3C-SiC in F-43m, Fe on Si's site, 3C polytype, charge +2, spin 1, about Td symmetry, nucleus: Si with 4 C at 1.88 to 1.90 Å, 6.17 Å from the atom with the most spin, mean of 12 alike
functional: HSE06 hybrid DFT
remark: may be spin-contaminated; the isotropic part lacks core polarization
isotropic ²⁹Si hyperfine coupling a: -1.14 MHz
axial ²⁹Si hyperfine coupling b (A∥ = a + 2b): 0.11 MHz

HfSiO4 in I41/amd, Ti on Hf's site next to Y on Hf's site, charge 0, spin 1/2, about C1 symmetry, nucleus: Si with 4 O at 1.58 to 1.67 Å, 1.67 Å from the atom with the most spin
functional: PBEsol on HSE06 geometries
remark: the isotropic part lacks core polarization
isotropic ²⁹Si hyperfine coupling a: 15.5 MHz
axial ²⁹Si hyperfine coupling b (A∥ = a + 2b): -0.60 MHz

β-Si$_3$N$_4$ in No. 176, vanadium substitutional on Si, charge -2, spin 3/2, about Cs symmetry, nucleus: Si with 4 N at 1.66 to 1.75 Å, 3.18 Å from the atom with the most spin, mean of 2 alike
functional: r2SCAN on HSE06 geometries
remark: the isotropic part lacks core polarization
isotropic ²⁹Si hyperfine coupling a: -16.9 MHz
axial ²⁹Si hyperfine coupling b (A∥ = a + 2b): -0.68 MHz

Si2N2O in Cmc21, F on O's site next to O on N's site, charge +1, spin 1/2, about C1 symmetry, nucleus: Si with 2 N at 1.71 Å and 1 O at 1.86 Å, with the most spin
functional: PBEsol on HSE06 geometries
remark: this charge is never the stable one; the isotropic part lacks core polarization
isotropic ²⁹Si hyperfine coupling a: -1313 MHz
axial ²⁹Si hyperfine coupling b (A∥ = a + 2b): -52.8 MHz

diamond cubic Si in Fd-3m, C on Si's site next to In on Si's site, charge 0, spin 1/2, about Cs symmetry, nucleus: Si with 4 Si at 2.36 Å, 3.78 Å from the atom with the most spin, mean of 2 alike, the higher in isotropic coupling's size of 2 such
functional: HSE06 hybrid DFT
remark: the cell is far too small for this state; the isotropic part lacks core polarization
isotropic ²⁹Si hyperfine coupling a: -3.87 MHz
axial ²⁹Si hyperfine coupling b (A∥ = a + 2b): -3.84 MHz

zincblende Si$_{0.5}$Ge$_{0.5}$, Cd substitutional on Si, an ordered alloy, charge -1, spin 1/2, about Cs symmetry, nucleus: Si with 4 Ge at 2.39 to 2.41 Å, 6.2 Å from the atom with the most spin, mean of 2 alike
functional: r2SCAN on HSE06 geometries
remark: sensitive to the k-mesh; the isotropic part lacks core polarization
isotropic ²⁹Si hyperfine coupling a: -12.4 MHz
axial ²⁹Si hyperfine coupling b (A∥ = a + 2b): -3.63 MHz

ZrSiO4 in I41/amd, Al on Si's site next to a vacancy of O, charge +2, spin 1/2, about C1 symmetry, nucleus: Si with 4 O at 1.61 to 1.68 Å, 3.31 Å from the atom with the most spin
functional: DD-PBE0 on HSE06 geometries
remark: the isotropic part lacks core polarization
isotropic ²⁹Si hyperfine coupling a: 1.17 MHz
axial ²⁹Si hyperfine coupling b (A∥ = a + 2b): -0.41 MHz

ferroelectric orthorhombic HfO$_2$, Zr–Si defect pair (Zr$_\text{Hf}$–Si$_\text{Hf}$), charge -1, spin 1/2, about C1 symmetry, nucleus: Si with 3 O at 1.68 to 1.71 Å, part of the defect and with the most spin
functional: r2SCAN on HSE06 geometries
remark: the electron may be partly the host's own; the isotropic part lacks core polarization
isotropic ²⁹Si hyperfine coupling a: -1754 MHz
axial ²⁹Si hyperfine coupling b (A∥ = a + 2b): -57.6 MHz

HfZrO4 in Pc, La on Hf's site next to Si on Hf's site, polar orthorhombic phase, Hf and Zr in alternate (001) planes, charge 0, spin 1/2, about C1 symmetry, nucleus: Si with 4 O at 1.66 to 1.69 Å, part of the defect, 3.0 Å from the atom with the most spin
functional: DD-PBE0 on HSE06 geometries
remark: a lower, rearranged state exists; the isotropic part lacks core polarization
isotropic ²⁹Si hyperfine coupling a: 12.0 MHz
axial ²⁹Si hyperfine coupling b (A∥ = a + 2b): -0.44 MHz

low quartz (SiO$_2$), vacancy–S defect pair (V$_\text{O}$–S$_\text{O}$), charge +1, spin 1/2, about C1 symmetry, nucleus: Si with 2 O at 1.61 to 1.63 Å and 1 S at 2.10 Å, with the most spin
functional: r2SCAN on HSE06 geometries
remark: this charge is never the stable one; the isotropic part lacks core polarization
isotropic ²⁹Si hyperfine coupling a: -1045 MHz
axial ²⁹Si hyperfine coupling b (A∥ = a + 2b): -57.8 MHz